Computed values

| Compound | System | Method | Remark | Result |
|---|---|---|---|---|
| OH-functionalized amorphous SiO2 at 4.1 OH/nm² | etch step (*O)SiF3 + PF5(g) → *OPF4 + SiF4(g) (PF5 breaking the last Si-O back bond; once the site has reacted with 2 HF), initial d(Si-F) = 1.56, 1.57, 1.57 Å and d(Si-O) = 1.60 Å at the reacting Si, 1.60 Å bond broken, cell area 1.45 nm² | r2SCAN+rVV10 | this method missed its lab check on barriers; one patch of a glass that a learned potential made; one site of one small amorphous model; the surface is metastable, as it has a lower form | intrinsic activation barrier (referenced to the adsorbed reactants) 1.23 eV; ETS (relative to separated reactants) 0.76 eV; reverse activation energy relative to the adsorbed products 1.04 eV; overall activation barrier including desorption (largest uphill energy difference from any state to a later one) 1.23 eV |
| mono-Cl-terminated Si(100)-(2×1) (one Cl bonded to each dimer atom) | etch step (*Ge)2SiCl2 + Cl(g) → (*Ge)SiCl3 + *Ge• (Cl• breaking the Si-Ge back bond, from the Si side; once the site has reacted with 1 Cl2; Ge in place of two of the site's Si neighbours), surface area of 1.18 nm² per cell | HSE06-D3(BJ)//r2SCAN+rVV10 with a ωB97M-V cluster correction | r2SCAN+rVV10 missed its lab check on barriers; includes the strain of a crowded layer; semilocal DFT tends to lower or remove radicals' barriers; the path was followed in a higher electronic state; the saddle may be that of another motion | ΔE‡ relative to the adsorbed state 0.05 eV; Ea,rev 2.57 eV |